First-principles data

formula & space group & system & functional & remark & result & measured \\
\hline
WSiC$_2$ & R3m & gallium replacing silicon, 25% Ga & revTPSS & - & DOS within ~0.4 eV of E$_F$ 0.326 states/eV per atom & - \\
rock salt ScN & Fm$\bar{3}$m & (001) surface plane, 20.1 Å film & PBEsol & - & DOS within ~0.2 eV of E$_F$ 0.020 states/eV per atom & - \\
Cd3SSe2 & P-3m1 & (11-20) surface, 3.9 Å film & PBEsol & - & surface energy σ 0.42 J/m2 & - \\
RuIr & R$\bar{3}$m & (11$\bar{2}$0) surface plane, 6.8 Å film & revPBE & doubtful: it includes the strain energy of another functional's geometry & surface energy σ 2.74 J/m2 & - \\
CdHgSSe & P3m1 & - & Stillinger-Weber (force field) & without LO-TO splitting & highest-frequency Γ mode without LO–TO splitting 344 cm-1 & - \\
chalcopyrite AgInSe2 & I-42d & (110) surface, 8.6 Å film & HSEsol & - & calculated direct gap E$_g$,dir 1.929 eV & bulk AgInSe2 (I-42d): band gap 1.18 eV \\
low quartz (SiO$_2$) & - & (0001) surface plane, 9.1 Å film & revPBE & - & electron affinity 4.33 eV & SiO2 (phase not stated): electron affinity 0.9 eV \\
L12 NbZn$_3$ & Pm$\bar{3}$m & (111) surface plane, 4.5 Å film & r2SCAN & doubtful: it includes the strain energy of another functional's geometry & surface energy σ 1.68 J/m2 & - \\
Ag2Se & Cmcm & (010) surface, 11.6 Å film & PBEsol & - & surface energy σ 0.22 J/m2 & - \\
InTe & R3m & 2D sheet, 1 layer & r2SCAN & - & electron effective mass 0.35 m_e & - \\
Mg$_3$ZnO$_4$ & Pmm2 & neutral oxygen vacancy (site 2 of 4), under +0.75% of biaxial strain in the (010) plane ({0001} on the underlying hexagonal axes), 32-atom cell & PBEsol & - & average nearest-neighbor outward relaxation at the defect site -0.045 angstrom; largest host-atom relaxation distance 0.249 angstrom & - \\
alpha-quartz GeO2 & P3221 & (0001) surface, 5.7 Å film & r2SCAN & doubtful: it includes the strain energy of another functional's geometry & surface energy σ 1.94 J/m2 & - \\
In$_2$AlP$_2$Sb & Imm2 & (010) surface plane, 4.3 Å film & r2SCAN+D4 & - & ionization energy 4.67 eV & - \\
NbReSi & P31m & neutral rhenium-on-silicon antisite (6-fold site), 27-atom cell, from the pure elements & optB88-vdW & doubtful: it includes the strain energy of another functional's geometry & defect formation enthalpy ΔH$_f$ 2.22 eV & - \\
HfTe$_3$ & P2$_1$/m & 2D sheet, 2 layers & PBEsol & - & WF 4.71 eV & - \\
GaFe$_3$O$_6$ & R3 & - & SCAN & doubtful: it includes the strain energy of another functional's geometry & E$_{form}$ -1.60 eV/atom & - \\
Au & - & (311) thin film, about 12 Å thick, with Fe for the outermost Au & PBEsol & - & calculated E$_{gap}$ 0.00 eV & - \\
Na2PtH6 & Fm-3m & (110) surface, 10.2 Å film & PBEsol & - & electron affinity 2.59 eV & - \\
Na$_3$AgSb$_4$Se$_7$S & Cm & - & PET-OMat-S (machine-learned potential) & - & bulk elastic modulus 19 GPa & - \\
rutile HfO$_2$ & P4$_2$/mnm & - & r2SCAN & doubtful: it includes the strain energy of another functional's geometry & E$_{form}$ -3.89 eV/atom & HfO2 (phase not stated): formation enthalpy -271.5 kcal/mol (298 K) \\
SnSi$_2$CGe$_2$ & P3m1 & (11$\bar{2}$0) surface plane, 3.8 Å film & PBEsol & - & calculated E$_{gap}$ 0.57 eV & - \\
CdHgTe2 & Pmc21 & (110) surface, 11.9 Å film & HSE06 & - & calculated E$_{gap}$ 1.42 eV & - \\
CuIn5O8 & F-43m & neutral In vacancy (4-fold site), 28-atom cell & PBE & doubtful & DOS within ~0.4 eV of E$_F$ 0.513 states/eV per atom & - \\
TiNbMoSi$_6$ & P2 & neutral titanium-on-niobium antisite, 36-atom cell, from the pure elements & PET-OMat-S (machine-learned potential) & - & defect formation enthalpy ΔH$_f$ -0.08 eV & - \\
TaNbN & P31m & neutral tantalum vacancy, 27-atom cell, from the pure elements & MACE-MPA-0 (machine-learned potential) & - & defect formation enthalpy ΔH$_f$ 2.51 eV & - \\
CdRh2O4 & Fd-3m & - & PBEsol & - & mean atomic volume 12.0 Å³/atom & - \\
LaCu2 & P6/mmm & (11-20) surface, 6.4 Å film & PBEsol & - & mean nearest-neighbor separation 2.614 angstrom; slab thickness between the outermost nuclei 4.128 angstrom; closest atom–atom distance 2.411 angstrom & - \\
Zn$_3$CdS$_2$SeTe & Cm & - & mBJ & - & electron effective mass 0.24 m_e & - \\
HfZrTi2O8 & Pm & - & MACE-MPA-0 (machine-learned potential) & doubtful & isotropic shear modulus μ (Hill approximation) 25.57 GPa; Young's modulus (Voigt–Reuss–Hill average) 71.27 GPa; formation energy referenced to the Pmc21 phases of ZrTiO$_4$ and HfTiO$_4$ -0.088 meV atom⁻¹; isotropic Poisson ratio (VRH) 0.393; longitudinal sound speed in the polycrystalline material 6.417 km s⁻¹; transverse elastic wave velocity in the polycrystal 2.690 km s⁻¹ & - \\
NaCuSe & P4/nmm & (100) surface, 6.0 Å film & PBEsol & - & surface energy σ 0.42 J/m2 & - \\
LaAlGe & I4$_1$md & (110) surface plane, 4.6 Å film & PBE & - & mean nearest-neighbor separation 2.703 angstrom; slab thickness between the outermost nuclei 3.164 angstrom; closest atom–atom distance 2.493 angstrom & - \\
Mn$_2$SbBi & P$\bar{6}$m2 & (11$\bar{2}$0) surface plane, 8.4 Å film & PBE & - & mean nearest-neighbor separation 2.745 angstrom; slab thickness between the outermost nuclei 6.677 angstrom; closest atom–atom distance 2.716 angstrom & - \\